DFT results

r²SCAN's bands with HSE06's correction to the gap (with spin-orbit coupling) predicts that La3Au3Sb4 (I-43d) (temperature: 300, doping: 20) has a calculated band gap with SOC (negative for band overlap) of 0.79 eV.